Calculated properties

* Ag₂La₄HgSn (space group Pmmm), point defect Pb_Sn, 1 in 4: GGA-PBEsol ΔE_sub 0.41 eV
* (11-20) Mg₂Zn₃SSe₄ surface (space group R3m), 4.0 Å film: HISS ionization energy 6.86 eV
* Zr₅Ga₃ (space group P6₃/mcm), vanadium substitutional on zirconium (8-fold site), 1 in 20: r2SCAN+SOC (remark: doubtful: it includes the strain energy of another functional's geometry) ΔE_sub 0.57 eV
* RbSn2Cl5 (space group I4/mcm), Ga substituting for Sn, 25% Ga: r2SCANh (remark: doubtful) theoretical widest band gap in the vicinity of the Fermi level 1.939 eV